DFT results

## GeNiPtSi in Pmc2_1, no. 26
DFT-PBE results
volume per atom: 14.7 A^3/atom